* VTi2NbSi8 (space group Amm2, orthorhombic): GGA-PBE formation energy -0.4 eV/atom
* Ca2TiGeN4 (space group I-4, tetragonal), -2% isotropic strain within the (001) plane: GGA-PBE volume 14 Å³/atom
* Ti8CN3 (space group C222): GGA-PBEsol volume 13 Å³/atom
* Ga3AlP2Sb2 (space group Pmm2, orthorhombic): SevenNet-0 (machine-learned potential) volume 25 Å³/atom
* V2H (space group C222, orthorhombic), -1.6% isotropic strain within the (100) plane: GGA-PBE volume 10 Å³/atom
* In2ZnF4 (space group I4/mmm, tetragonal): r2SCAN+rVV10 (remark: doubtful: it includes the strain energy of another functional's geometry) formation energy -2.1 eV/atom
* Li2BC2 (space group I4/mmm): GGA-PBE volume 10 Å³/atom
* PbSrTi2O6 (space group I-42m, tetragonal), with the lattice vectors of PbSrSn2O6: r²SCAN (remark: doubtful) hole mass (harmonic mean over directions) 1.599 m_e
* Ba4Y2ScInSe10 (space group Cm, monoclinic): r²SCAN lattice constant a 18.22 Å, lattice constant b 4.326 Å, lattice constant c 13.65 Å, density 5.176 g/cm³, mean distance to the nearest neighbour 2.826 Å, β of the conventional cell 91.25 °
* BaPbZrNbO6 (space group P4mm, tetragonal), 5 GPa: PET-OMat-S (machine-learned potential) volume 14 Å³/atom
* SiAl2 (space group P-3m1, trigonal): PET-OMAD-S (machine-learned potential) volume 15 Å³/atom
* Cu2ScGaO4 (space group P-3m1, trigonal): SevenNet-0+D3(BJ) (machine-learned potential) elastic constant C44 12.82 GPa, Poisson's ratio (Hill average) 0.380, longitudinal speed of sound in a polycrystal 5.912 km/s, transverse speed of sound in a polycrystal 2.604 km/s, elastic Debye temperature 383.2 K